DFT results

## hydrolytic cleavage of the silicon–nitrogen bond of the SiCN model compound Si(OH)$_{3}$-N(CH$_{3}$)$_{2}$ facilitated by aqueous H$_{3}$PO$_{4}$, associative pathway, 3 additional explicit waters, etchant concentration 1 mol/L
ωB97M-V/C-PCM//B3LYP-D4 results
remark: this method missed its lab check; the change with temperature is unreliable; ωB97M-V's Si-N barriers are far below those from measured etch rates
log10 of the Eyring rate per bond in s⁻¹ (80 °C, 1 mol/L of etchant): 9.8
log10 of the Eyring rate per bond in s⁻¹ (160 °C, 1 mol/L of etchant): 9.7